crystal & symmetry & functional & states at the Fermi level [per eV per atom] \\
\hline
SnSc$_{3}$B & Pm$\bar{3}$m & r2SCAN & 0.24 \\
La4Zn & I4/mmm & r2SCAN & 0.88 \\
NbTi$_{3}$C$_{4}$ & Cmmm & r2SCAN & 0.23 \\
SnCa$_{2}$N$_{2}$ & Cmce & r2SCAN & 0.043 \\